[r²SCAN+rVV10] H/Si(111), reaction GeH4(g) + H* → GeH3* + H2(g) (exchange with a surface group; the molecule's Ge atom gives one of its own H atoms to the leaving group, and takes the surface's) at a surface Si atom, surface cell area 1.15 nm² (remark: not checked against measurements): pre-reaction adsorption energy, negative when bound = -0.12 eV, reaction energy from separated reactants to separated products = -0.32 eV, reaction energy from separated reactants to adsorbed products, before desorption = -0.34 eV, ΔE_des of the gaseous product = 0.02 eV
[HSE06-D3(BJ)//r²SCAN+rVV10] hydroxylated α-cristobalite SiO2(101) with 4.9 single silanols per nm², reaction O-SiH2(NEt2)* + N2O → O-SiH(NEt2)(OH)* + N2 (oxidant's insertion; following O-H* + SiH2(NEt2)2 → O-SiH2(NEt2)* + HNEt2; the grafted Si is bonded to one O of the surface), surface cell area 1.63 nm² (remark: not checked against measurements): pre-reaction adsorption energy, negative when bound = -0.23 eV, reaction energy from separated reactants to separated products = -4.10 eV, reaction energy for the lowest-energy site found, between separated reactants and separated products = -4.33 eV, reaction energy from separated reactants to adsorbed products, before desorption = -4.31 eV, ΔE_des of the gaseous product = 0.20 eV